Calculated properties

## hydroxylated (101) face of α-cristobalite SiO$_{2}$ with 4.9 OH nm⁻² present as single silanols, band of the symmetric Si-C stretch of CH3 bonded to Si (mixed with the symmetric Si-O stretch of O bonded to two Si; one mode per cell) at the reacting site before the step O-SiMe3* + ZrCl4 → O-ZrCl3* + SiMe3Cl (earlier: SiMe3(NMe2) binds at O-H and loses NMe2 as HNMe2), 1.6 nm² supercell
rev-vdW-DF2 results
average length of the bonds undergoing the stretching vibration: 1.871 Å